Calculated properties

When the etch step (*O)2SiF2 + HF(g) + H2O(g) → (*O)SiF3 + *OH + H2O(g) (HF breaking the Si-O back bond, with H2O as the proton's relay) on F-terminated α-quartz SiO2(0001) (9.7 F/nm²) (A_cell = 1.44 nm²) is calculated with r2SCAN+rVV10 (remark: the saddle may be that of another motion), the change in the cell's outward dipole (at the transition state, from the surface before the step) is 0.37 e Å.
When Cr on B's site in BN (space group F-43m) (charge 0, spin 3/2, about C2v symmetry, nucleus: N with 3 B at 1.49 to 1.53 Å and 1 Cr at 1.81 Å, 1.81 Å from the atom with the most spin, mean of 2 alike) is calculated with r2SCAN on HSE06 geometries (remark: in a test radical the isotropic part was over 25% off the all-electron value), the isotropic ¹⁴N hyperfine coupling a is -0.73 MHz and the axial ¹⁴N hyperfine coupling b (A∥ = a + 2b) is 1.23 MHz.
When aqueous-phase scission of the tantalum–oxygen bond in TaO(OH)2-OTaO(OH)2 (a molecular model for Ta2O5) by the OH⁻ ion (no extra explicit waters, [etchant] = 1 mol/L, by hydrolysis) is calculated with ωB97M-V/SMD//B3LYP-D4 (remark: this method missed its lab check; includes the metal's uptake of water; the metal may hold too few waters; with so few waters the separated reactants lie too high, so the etchant seems too reactive; forms with a further bridge, which can be much lower, were left out), the Gibbs energy of the reactant complex relative to the separated reactants (25 °C) is -124.5 kJ/mol and the Gibbs energy of the product complex relative to the separated reactants (25 °C) is -56.0 kJ/mol.
We ran ωB97M-V/SMD//B3LYP-D4 on the transition state in the aqueous cleavage of the Ge-H bond of GeH(SiH3)2-H (a cluster model of SiGe) by F⁻ with NH4⁺ (3 further explicit waters, etchant at 1 mol/L, its parts already together, direct path with no adduct; at this point: Ge-F forms, Ge-N forms, Ge-H breaks and H transfer) and found that its Ge-H Wiberg bond order (bond to the leaving group) is 0.26, its intrinsic atomic orbital charge on the central Ge is 0.39 e and its intrinsic atomic orbital charge on the leaving H is -0.22 e.
We ran PBEsol ΔSCF on r2SCAN+rVV10 geometries on a surface Si atom (bonded to Cl and 2 Si, and to O of the adsorbate; 1.9 Å below the adsorbate-free surface's top heavy atom) beside reacted HCHO (inserted into a surface Si-Si bond) on silicon (100) surface in the 2×1 reconstruction with one chlorine atom bonded to each dimer atom (surface concentration Γ = 0.85 nm⁻²) (remark: other products may be lower) and found that its core-level Si 2p3/2 binding energy (from the vacuum level of the adsorbate-free surface, calibrated to one measured line) is 106.35 eV and its core-level Si 2p3/2 binding-energy shift (relative to the substrate's own line) is 1.35 eV.
We ran r2SCAN on HSE06 geometries on a pair made of Zr at the Hf position and an O interstitial in ferroelectric orthorhombic hafnium dioxide (charge +1, spin 1/2, about C1 symmetry, nucleus: O with 1 O at 1.31 Å, 1 Hf at 2.14 Å and 1 Zr at 2.20 Å, part of the defect and with the most spin) (remark: this charge is never the stable one; the electron may be partly the host's own; in a test radical the isotropic part was over 25% off the all-electron value) and found that its isotropic ¹⁷O hyperfine coupling a is -60.6 MHz and its axial ¹⁷O hyperfine coupling b (A∥ = a + 2b) is -80.3 MHz.
When a freestanding nanowire (growth direction [110], diameter 0.48 nm) of tetragonal zirconium trialuminide (space group I4/mmm) (D0₂₃ structure, 6 atoms per repeat unit, composition Al4Zr2) is calculated with PBEsol on rescaled r2SCAN geometries (remark: this method missed its lab check on elements' work functions), the work function is 3.96 eV.
When the reactant complex of the gas-phase protolysis Sc(N(CH3)2)3 + CH3OH → Sc(N(CH3)2)2(CH3O) + HN(CH3)2 (singlet) is calculated with PW6B95-D3(BJ)//ωB97X-D3(BJ) (remark: not checked against measurements), the enthalpy at 298 K relative to the separated reactants is -88.7 kJ/mol.
We ran LAK on r2SCAN geometries on an O atom (bonded to 4 Zn; 2.90 Å from the defect) at interstitial H (charge -1; as a hydroxyl; nearest metals Zn at 2.2 Å, Zn at 2.3 Å, Zn at 2.3 Å, Zn at 2.4 Å and Zn at 2.5 Å) in amorphous Ga-Zn-O with Ga:Zn = 1:5 (remark: such values missed their lab check; a learned potential made the glass; it may ionize in a larger cell; metals trap two of the electrons, and in HSE06 such forms are almost never as stable as charge +1) and found that its quadrupole coupling C_Q of ¹⁷O is 2.91 MHz.
We ran r²SCAN on an O atom (bonded to 2 In and 1 Ga; to 2 In and 2 Ga without the defect; 3.36 Å from the defect) at an O vacancy holding two H (charge +2; as one H on metal and a hydroxyl; the missing O was bonded to 1 In, 1 Ga and 1 Zn; nearest metals Zn at 1.9 Å, Ga at 1.9 Å, In at 2.3 Å, Ga at 3.3 Å and In at 3.7 Å) in amorphous oxide with a metal composition of In:Ga:Zn = 3:2:1 (remark: such values missed their lab check; a learned potential made the glass) and found that its quadrupole coupling C_Q of ¹⁷O is 4.57 MHz and its field-gradient asymmetry η is 0.55.
We ran r2SCAN ΔSCF on r2SCAN+rVV10 geometries on a W atom (bonded to 6 C) of intact adsorbed W(CO)6 on amorphous Al2O3 with 7.2 F per nm² (coverage 0.90 per nm²) (remark: its lab check passed, but had no case like this; one small patch, and a learned potential made the glass; the surface is metastable, as it has a lower form; its calibration, in a metal, may not carry over; less sure for a transition metal in a compound) and found that its core-level W 4f7/2 binding energy (from the vacuum level of the adsorbate-free surface, calibrated to one measured line) is 38.56 eV.
We ran PBEsol on r2SCAN geometries on In on Ti's site in Ti2AlC (space group P63/mmc) (remark: not checked against measurements) and found that its solution energy (against bulk In and bulk Ti) is 3.36 eV.
We ran HSE on monoclinic (P21/c) Hf0.5Zr0.5O2 with Se on 1.56% of the anion sites (stress-free, one quasi-random Hf16Zr16O63Se cell) (remark: not checked against measurements) and found that its shortest edge of the pseudocubic cell is 5.150 Å, its middle edge of the pseudocubic cell is 5.232 Å and its longest edge of the pseudocubic cell is 5.283 Å.
When Ni at a substitutional site in germanium (charge state 0, 1×10²⁰ defects per cm³) is calculated with r2SCAN + T-matrix and Boltzmann transport (remark: this method missed its lab check; rough, as its electronic state depends on the k-points), the lattice thermal conductivity at 200 K is 25.6 W/(m K), the lattice thermal conductivity at 400 K is 17.3 W/(m K) and the lattice thermal conductivity at 600 K is 13.2 W/(m K).
We ran transition-state theory on rev-vdW-DF2//r2SCAN+rVV10 on the reaction PH3(g) → PH2* + H* (dissociative adsorption; PH2 goes to the Ga atom and H to the Bi atom) at two bonded surface atoms (bare Ga and bare Bi) on clean GaAs (110) (in-plane supercell area 1.35 nm²) (remark: r2SCAN+rVV10 missed its lab check on barriers; a higher saddle may lie on the way) and found that its log10 of the rate of crossing the barrier in s⁻¹ (from the gas at 1 Torr, per free site, 400 °C) is -3.4, its log10 of the rate of crossing the barrier in s⁻¹ (from the gas at 1 Torr, per free site, 550 °C) is -2.2, its log10 of the rate of crossing the barrier in s⁻¹ (from the gas at 1 Torr, per free site, 700 °C) is -1.3, its log10 of the rate constant of crossing the barrier in s⁻¹ (from the adsorbed state, 400 °C) is 2.9, its log10 of the rate constant of crossing the barrier in s⁻¹ (from the adsorbed state, 550 °C) is 4.8 and its log10 of the rate constant of crossing the barrier in s⁻¹ (from the adsorbed state, 700 °C) is 6.1.
We ran TASK on an O vacancy with 2 N in place of 2 O beside it near the interface of amorphous SiO2 on β-Ga2O3(-201) (distance into β-Ga2O3 from interface 1: 1.0 Å) (remark: one site in one model; one charge is only metastable; the defect moves or rebonds away from this site; includes a wider rearrangement of the stack; the same calculation in HSE06 missed its lab check) and found that its transition level above valence band of β-Ga2O3 (0/-1) is 5.22 eV.
When the reaction OH(surface) + HF(g) → F(surface) + H2O(g) on hydroxylated MgO(111), with 13.1 bridging OH per nm², after replacing 9.8 OH per nm² by F (0.92 nm² cell) is calculated with HSE06//r2SCAN+rVV10 (remark: not checked against measurements), the mean reaction energy (from zero up to this coverage) is -0.79 eV and the mean reaction energy (from 6.6 per nm² up to this coverage) is -0.63 eV.
When the reaction BHOC(CF3)(CHC(CF3)(O))* → BOC(CF3)(CHC(CF3)(O))* + H* on Ir(100) is calculated with rev-vdW-DF2 (remark: the saddle is mainly another motion than the bond's breaking), the B-H distance in the transition state (breaking bond) is 1.24 Å, the magnitude of the transition state's imaginary frequency (rigid slab) is 410 cm-1, the net Bader charge on the adsorbate in the transition state is -0.61 e and the zero-point correction to the forward barrier is -0.06 eV.
When a pair made of Ag at the Zn position and a vacant O site in zinc monoxide (charge 0, spin 1/2, about Cs symmetry, nucleus: Zn with 3 O at 1.93 to 1.94 Å, 2.79 Å from the atom with the most spin) is calculated with HSE (remark: this charge is never the stable one), the quadrupole coupling eQVzz/h of ⁶⁷Zn is 39.3 MHz, the field-gradient asymmetry η is 0.06, the net spin on the atom (in its Voronoi cell) is 0.126 electrons, the net s spin on the atom (in its PAW sphere) is 0.012 electrons, the net p spin on the atom (in its PAW sphere) is 0.025 electrons and the net d spin on the atom (in its PAW sphere) is 0.010 electrons.
We ran r2SCAN-D4/SMD//B3LYP-D4 with 12 explicit outer waters on the reaction [Hg(C2H3N3)(H2O)5]²⁺ + C2H3N3 ⇌ [Hg(C2H3N3)2(H2O)3]²⁺ + 2 H2O in aqueous solution (ligand, in any protonation state: 1,2,4-triazole) (remark: the same calculation in ωB97M-V/SMD missed its lab check; the method's mean absolute error on like measurements is 2.9 log units) and found that its log10 of the binding constant at 25 °C is 5.2.
When MoBr4 on the Si-terminated tetragonal MoSi2(112) surface at an initial H coverage of 7.3 atoms/nm² (slab cell with a surface area of 1.24 nm²) is calculated with optB88-vdW//rev-vdW-DF2 (remark: the same calculation in rev-vdW-DF2 missed its lab check on clean surfaces; the surface itself rearranges; the layer rearranges into a higher form than its reference, and a lower one may exist; it may split as it lands), the change in adsorption energy from the clean surface (positive if weaker) is 1.23 eV.
When inward diffusion of chlorine at the Al-terminated (110) face of γ-TiAl (indices of the four-atom cell, 1.5 Cl atoms/nm², from its most stable site on the surface to that up to 2.15 Å deep) is calculated with RPBE + harmonic transition-state theory on rescaled rev-vdW-DF2 geometries and vibrations (remark: not checked against measurements; the saddle leads to a state with a displaced host atom), the log10 of the rate constant in s⁻¹ (200 °C) is -34.0, the log10 of the rate constant in s⁻¹ (300 °C) is -26.0 and the log10 of the rate constant in s⁻¹ (400 °C) is -20.4.
When atomic F on the Cu(111) surface (the most weakly bound atom of an adsorbed layer of 5.9 F atoms/nm² (3 per cell), with the others left on the surface, most stable site) is calculated with rev-vdW-DF2, the vibrational frequency of F in the fixed host (lowest of three modes) is 119 cm⁻¹, the vibrational frequency of F in the fixed host (middle of three modes) is 147 cm⁻¹ and the vibrational frequency of F in the fixed host (highest of three modes) is 319 cm⁻¹.
We ran LDA on monoclinic (P21/c) ZrO2 with Al on 3.12% of cation sites and H on 1.56% of anion sites (relaxed lattice parameters and positions (zero stress), one Zr31AlO63H SQS, no configurational averaging) (remark: not checked against measurements) and found that its shortest edge of the pseudocubic cell is 5.085 Å, its middle edge of the pseudocubic cell is 5.161 Å and its longest edge of the pseudocubic cell is 5.251 Å.
When the surface reaction CH3CH(CH3)OH_ads → CH3CH(CH3)O_ads + H_ads on Ru(0001) with 5.9 × 10¹⁴ cm⁻² of preadsorbed CH3 (slab cell with a surface area of 1.02 nm²) is calculated with RPBE//rev-vdW-DF2, the energy of the transition state less that on the clean surface, both relative to the gas is 0.23 eV.
We ran PBEsol ΔSCF on r2SCAN+rVV10 geometries on an N atom (in NH; bonded to H, and to 4 Ta of the surface) of the adsorbed product of the step NH2* → NH* + H* (earlier: NH2 is adsorbed alone) on clean Ta(110) surface (surface concentration Γ = 0.81 nm⁻²) (remark: the product may have lower forms) and found that its core-level N 1s binding energy (from the Fermi level, calibrated to one measured line) is 397.53 eV.
When the pre-reactive complex for the protonolysis reaction MoO(CH3O)Cl3 + CH3OH → MoO(CH3O)2Cl2 + HCl in the gas phase (spin singlet) is calculated with PBE0-D3(BJ)//ωB97X-D3(BJ) (remark: not checked against measurements), the enthalpy at 298 K relative to the separated reactants is -57.2 kJ/mol.
We ran HSE06 on r2SCAN geometries on an O atom (bonded to 2 Ga and 1 Zn; 3.58 Å from the defect) at interstitial H (charge +1; as a hydroxyl; nearest metals Ga at 2.4 Å, Ga at 2.6 Å, Zn at 2.6 Å, Ga at 2.6 Å and Zn at 3.2 Å) in amorphous Ga-Zn oxide (Ga:Zn = 2:1) (remark: such values missed their lab check; a learned potential made the glass) and found that its quadrupole coupling C_Q of ¹⁷O is 5.28 MHz.
We ran HSE06 on r2SCAN geometries on an O atom (bonded to 1 In and 2 Ga; 3.83 Å from the defect) at an O vacancy (charge +2; the missing O was bonded to 2 In and 1 Ga; nearest metals Ga at 2.2 Å, In at 2.5 Å, Ga at 2.5 Å, In at 2.9 Å and In at 3.5 Å) in amorphous In-Ga-O with In:Ga = 1:2 (remark: such values missed their lab check; a learned potential made the glass) and found that its quadrupole coupling C_Q of ¹⁷O is 3.41 MHz.
When the gas-phase reaction RuCp2 + Si(OCH3)(OSiH3)3 → Ru(CH3O)Cp + Si(OSiH3)3(cyclo[CHCHCHCHCH]) (second reactant: a molecular model of a methoxy group; surface modeled: silica) is calculated with ωB97M-V//ωB97X-D3(BJ) (remark: not checked against measurements; another of the model's groups binds in the highest saddle, which may lie too low; a lower saddle may exist), the transition-state enthalpy at 298 K (relative to the separated reactants, singlet path, step 2 of 2) is 292.3 kJ/mol.
We ran PBE0-D3(BJ)/SMD//B3LYP-D4 on the breaking of the Ge-O bond in a cluster model of SiGe oxide, Ge(OH)3-OSiH3, on reaction with H3PO4 in the aqueous phase (explicit solvation by 6 further H2O, 1 mol dm⁻³ etchant, associative mechanism as an alternative to the lowest route found) (remark: this method missed its lab check) and found that its Gibbs energy barrier at 25 °C (largest rise from the reactants or any minimum reached first) is 49.7 kJ/mol.
We ran r²SCAN on an interfacial N dangling bond backed by three Ga, with F added, in Al2O3/Al0.25Ga0.75N(0001) (in the Al0.25Ga0.75N, 1.2 Å away from interface 2 with Al2O3, nitrogen face (000-1)) (remark: one site in one model; shallow levels aren't counted; a lower structure may be missing; the passivant doesn't stay bonded at the defect; the defect moves or rebonds away from this site; its depth differs with its charge) and found that its stable charge with the Fermi level at the VBM of Al0.25Ga0.75N is 0.00 e and its stable charge with the Fermi level at the CBM of Al0.25Ga0.75N is -2 e.